| Formula | Space group | Functional | Result |
|---|---|---|---|
| tetragonal CaIn₂Se₄ | P4̄2m, no. 111 | PET-OMat-S (machine-learned potential) | single-crystal elastic constant C44 1.72 GPa; VRH Poisson's ratio 0.400 |
| triclinic C₁₆H₁₂N₈Te₂ | P1̄, no. 2 | rVV10 | formation energy per atom 0.10 eV atom⁻¹ |